Calculations on the reaction 2 WOF4(g) + 3/2 SiH4(g) → W(s) + WO2F2(g) + 3/2 SiF4(g) + 3 H2(g) with RPBE//rev-vdW-DF2 (remark: this method missed its lab check, putting depositions too far uphill) yield a ΔE_elec of reaction of -3.81 eV, a Δ_rG at 200 °C, p_i = 1 bar for every gas of -4.85 eV, a Δ_rG at 300 °C, p_i = 1 bar for every gas of -5.05 eV and a Δ_rG at 400 °C, p_i = 1 bar for every gas of -5.26 eV. Calculations on the reaction Ni(Me-amd)2(g) + 2 Al(CH3)3(g) → Ni(s) + 2 Al(Me-amd)(CH3)2(g) + C2H6(g) (Me-amd: N,N'-dimethylacetamidinate) with RPBE//rev-vdW-DF2 (remark: this method missed its lab check, putting depositions too far uphill) yield a ΔE_elec of reaction of -4.20 eV, a Δ_rG at 200 °C, p_i = 1 bar for every gas of -3.79 eV, a Δ_rG at 300 °C, p_i = 1 bar for every gas of -3.73 eV and a Δ_rG at 400 °C, p_i = 1 bar for every gas of -3.67 eV.